Mg3Al2Se6 (R3, #146) by r²SCAN+rVV10 -> cell volume per atom 26.1 Å³/atom